Simulation summary

DFT (LDA) run on CuScO2 (copper scandium oxide) (R-3m), using the CuGaO2 cell parameters finished: second-order elastic constant C33 = 610.7 GPa, second-order elastic constant C44 = 1.14 GPa, polycrystalline Poisson's ratio ν (Hill average) = 0.433
DFT-PBEsol run on Al2Ge (I4/mcm) finished: computed E_g = 0.0 eV
DFT-PBEsol run on rock-salt lead selenide (Fm-3m), ε_[001] = -3%, uniaxial (remark: without LO-TO splitting) finished: maximum zone-center phonon frequency (no LO-TO splitting) = 89 cm⁻¹ [measured: unstrained PbSe (Fm-3m): zone-centre TO phonon = 44 cm⁻¹ (300 K)]
DFT-PBEsol run on hcp cadmium finished: room-temperature resistivity = 8 μΩ·cm [measured: resistivity = 6.67 μΩ cm (hcp, 298 K)]
DFT-PBEsol run on B1 titanium carbide, pressurized to 6 GPa (remark: without LO-TO splitting) finished: maximum zone-center phonon frequency (no LO-TO splitting) = 562 cm⁻¹
PBE+rVV10L run on SnSb (tin antimonide) (Fm-3m), using the SnAs cell parameters finished: mean Fermi speed = 15.53 10⁵ m/s, ħω_p (directional average) = 9.614 eV, direction-averaged ρλ = 8.587 10⁻¹⁶ Ω m²
DFT-PBEsol run on HgZn2S3 (P3m1) finished: cell volume per atom = 21 Å3/atom
DFT-PBEsol run on ordered NaI0.75Cl0.25 (Pm-3m) finished: average electron effective mass = 0.29 m0